Q: What does r2SCAN+rVV10 give for MoSTe (R3m, #160)?
A: The lowest optical phonon at the zone centre (negative if imaginary) is 163.3 cm⁻¹.

Q: What does r2SCAN meta-GGA give for Al2S3 (Cc, #9)?
A: The lowest optical phonon at the zone centre (negative if imaginary) is 87.64 cm⁻¹.

Q: What does DFT (PBE) give for ZnSiN2 (R3m, #160)?
A: The lowest optical phonon at the zone centre (negative if imaginary) is 165.3 cm⁻¹.

Q: What does PET-OMAD-S+D3(BJ) (machine-learned potential) give for InGaAlN3 (P3m1, #156)?
A: The lowest optical phonon at the zone centre (negative if imaginary) is 55.35 cm⁻¹.

Task: estimate the DFT (PBE) result for HfZrSi2O8 (C222) (+0.5% uniaxial strain along [100]).
Answer: lowest optical phonon at the zone centre (negative if imaginary) 76.74 cm⁻¹

Q: What does rigid-ion Morse (force field) give for BaSrSnTiO6 (Pmmm, #47)?
A: The lowest optical phonon at the zone centre (negative if imaginary) is 102.3 cm⁻¹.

Task: estimate the DFT (PBE) result for AlCNi3 (Pm-3m, #221).
Answer: lowest optical phonon at the zone centre (negative if imaginary) 103.8 cm⁻¹

Task: estimate the MACE-MPA-0 (machine-learned potential) result for RbOs2Se6 (Fd-3m, #227).
Answer: lowest optical phonon at the zone centre (negative if imaginary) -62.26 cm⁻¹

Task: estimate the PET-OMat-S (machine-learned potential) result for ZrNiGe2Si2 (C2, #5).
Answer: lowest optical phonon at the zone centre (negative if imaginary) -34.42 cm⁻¹

Task: estimate the SevenNet-0 (machine-learned potential) result for CoRh2 (Fm-3m, #225).
Answer: lowest optical phonon at the zone centre (negative if imaginary) 151.3 cm⁻¹

Q: What does PET-OMAD-S (machine-learned potential) give for ZrSiGe2 (P3m1, #156)?
A: The lowest optical phonon at the zone centre (negative if imaginary) is -29.42 cm⁻¹.

Q: What does revPBE give for cubic BaZrO3 (Pm-3m, #221) ([111] axis strained uniaxially by -1.2%)?
A: The lowest optical phonon at the zone centre (negative if imaginary) is 96.93 cm⁻¹.

Task: estimate the MACE-MPA-0 (machine-learned potential) result for Hg6S4SeTe (P3m1, #156).
Answer: lowest optical phonon at the zone centre (negative if imaginary) 14.81 cm⁻¹

Task: estimate the DFT (PBE) result for wurtzite ZnO (ε = +2% along [11-20], all other strain components zero).
Answer: lowest optical phonon at the zone centre (negative if imaginary) 89.64 cm⁻¹

Task: estimate the PET-OMat-S (machine-learned potential) result for ScBN2 (P-3m1, #164).
Answer: lowest optical phonon at the zone centre (negative if imaginary) -667.2 cm⁻¹

Task: estimate the DFT (PBE) result for ScTaO4 (Cmmm) (-2.4% biaxial strain in the (001) plane).
Answer: lowest optical phonon at the zone centre (negative if imaginary) -71.27 cm⁻¹ and mean electronic relative permittivity 5.322